Crystal  Symmetry  Method  Result
Fr2Rb5O2Br3  I4/mmm  HSE  calculated minimum direct energy gap 1.76 eV; calculated band gap with SOC 1.75 eV; calculated minimum direct band gap with spin-orbit coupling 1.75 eV
Na4Li5(BO3)3  #15  r²SCAN  calculated minimum direct energy gap 4.70 eV
Na3PaPu3Te8  #166  HSE  calculated minimum direct energy gap 1.93 eV
ordered RbSr0.5Ca0.5Cl3  #14  HSE  calculated minimum direct energy gap 6.90 eV; calculated band gap with SOC 6.87 eV